| crystal | system | method | remark | isotropic ²⁹Si hyperfine coupling a [MHz] | axial ²⁹Si hyperfine coupling b (A∥ = a + 2b) [MHz] |
|---|---|---|---|---|---|
| 4H-carborundum | Cr_Si, 4H polytype, charge 0, spin 1, on the quasi-cubic site of Si, about C3v symmetry, nucleus: Si with 4 C at 1.88 to 1.89 Å, 3.07 Å from the atom with the most spin, mean of 9 alike | HSE06 | the isotropic part lacks core polarization | -14.7 | -1.11 |